DFT results

Within DFT-HSE06, PbSe<sub>2</sub> (space group Pbcn, no. 60) is found to have a calculated band gap of 0.64 eV.
AlGaN2 (space group P3m1) (P3m1 order with 12% unlike pairs) was studied in DFT-r2SCAN, where its calculated band gap equals 2.88 eV.